We ran HSE06-D3(BJ)//r²SCAN+rVV10 on the reaction B(CH3)3(g) → B(CH3)2* + CH3* (dissociative adsorption; B(CH3)2 goes to the C atom and CH3 to the Si atom) at an atom of a step's edge and the lower terrace's nearest (bare C and bare Si) on otherwise H-covered 4H-SiC(0001) with bilayer steps (2.62 nm² cell) (remark: not checked against measurements) and found that its reactant adsorption energy (negative if bound) is -0.44 eV and its reaction energy ΔE, separated reactants → product is -3.08 eV.